compound  symmetry  case  functional  remark  result
gallium zinc oxide (amorphous, 1 Ga per 1 Zn)  -  O atom (bonded to 2 Ga and 2 Zn; 2.59 Å from the defect) at an O vacancy (charge +2; the missing O was bonded to 2 Ga and 1 Zn; nearest metals Ga at 1.8 Å, Zn at 2.5 Å, Ga at 2.6 Å, Ga at 2.7 Å and Ga at 3.4 Å)  LAK on r2SCAN geometries  such values missed their lab check; a learned potential made the glass; includes a lasting rearrangement of the glass  oxygen-17 quadrupolar coupling C_Q -3.94 MHz
Ni3Al  Pm-3m  I migration by the interstitial mechanism, at rest I takes a site of Al and pushes that atom out  r2SCAN+rVV10 + harmonic transition-state theory on rescaled r2SCAN geometries and vibrations  not checked against measurements; run without spin, though r2SCAN would give the crystal moments; the lowest interstitial has a host atom off its site, which may take a high barrier to reach; in the undisturbed crystal it would dissolve less, bind to vacancies much more strongly and perhaps move faster; the small cell strains the interstitial, raising its energy; the small cell strains the saddle, raising its energy; one saddle of the network is mostly a move of host atoms, with an assumed prefactor; most of the impurity would be trapped at vacancies, so a measured diffusivity would be lower; reaching this path from the most stable site may cost more  log10 of the diffusion coefficient in m²/s at 100 °C -26.1; log10 of the diffusion coefficient in m²/s at 400 °C -18.2; log10 of the diffusion coefficient in m²/s at 800 °C -14.6; apparent activation energy of the diffusion coefficient at 400 °C 1.31 eV; log10 D_0 (D_0 in m²/s, T = 400 °C) -8.4
4H-silicon carbide  -  defect pair of chlorine at the carbon position and beryllium at the silicon position, at the h site of C and the k site of Si, spin moment 1 μB in charge state 0 and 0 μB in charge state -1  HISS  depends on the cell's size; such values missed their lab check  ΔE_rel at q = 0, initial geometry q = -1 0.63 eV; electron–phonon coupling strength (Huang–Rhys factor) in charge state 0, from the geometry of charge state -1 9.6; effective phonon frequency ħΩ for charge state 0 in the 0/-1 configuration coordinate diagram 62 meV; ΔE_rel at q = -1, initial geometry q = 0 0.49 eV; electron–phonon coupling strength (Huang–Rhys factor) in charge state -1, from the geometry of charge state 0 7.1; effective phonon frequency ħΩ for charge state -1 in the 0/-1 configuration coordinate diagram 63 meV
wet-etch step in which OH⁻, with N(CH3)4⁺ present, breaks the Si-Si bond of SiH2-Si on an edge of a ten-atom silicon cluster terminated by H (cluster model of the (100) Si face), in aqueous solution  -  associative route in 1 M pre-associated etchant with 3 extra explicit solvent waters  ωB97M-V/SMD//B3LYP-D4  this method missed its lab check; the change with temperature is unreliable  free energy of activation ΔG_act (80 °C, max. rise from reactants or any prior minimum) 48.7 kJ/mol; base-10 logarithm of the per-bond Eyring rate in s⁻¹ at 80 °C and a pre-associated etchant concentration of 1 mol L⁻¹ 5.7